Computed values

PBEsol gives trigonal MgZn2SeTe2 (P3m1, trigonal) (+1.2% [0001] uniaxial strain) (remark: without LO-TO splitting) a top zone-centre optical mode of 305 cm^-1.
r2SCAN gives tetragonal Zn2SnGeN4 (I-4, tetragonal) (-0.5% [001] uniaxial strain) a calculated E_gap of 1.16 eV.
MACE-MPA-0 (machine-learned potential) predicts that rhombohedral CaYSeS (R3m, rhombohedral) has a formation energy per atom of -1.97 eV/atom.
HSEsol gives stannite-type copper cadmium tin selenide (+3% [001] uniaxial strain) a calculated E_gap of 0.65 eV. In the lab, unstrained Cu2CdSnSe4 (stannite, I-42m) shows a band gap of 0.9 eV (298 K).